DFT results

- baddeleyite-type HfO$_2$, Ca$_{Hf}$-Si$_{Hf}$ associate, charge -1, spin 1/2, about C1 symmetry, nucleus: O with 1 O at 2.10 Å and 3 Hf at 2.10 to 2.15 Å, 2.1 Å from the atom with the most spin: r2SCAN on HSE06 geometries (remark: this charge is never the stable one) quadrupole coupling eQVzz/h of ¹⁷O -6.18 MHz, net spin on the atom (in its Voronoi cell) 0.462 electrons
- amorphous SiO$_2$ bearing 1.4 free OH groups per nm², reaction Si(CF3COO)2* + CF3COOH(g) → Si(CF3COO)3* + H* (on O) at a top Si atom (originally bonded to 4 O), 1.45 nm^2 surface supercell: ωB97M-V//r2SCAN+rVV10 (remark: not checked against measurements; a state may be metastable; another Si also takes a fifth neighbour, which the equation doesn't show; one patch of a glass that a learned potential made; the site is in a strained three-membered ring; the surface is metastable, as it has a lower form) reaction energy of the ligand's uptake -0.36 eV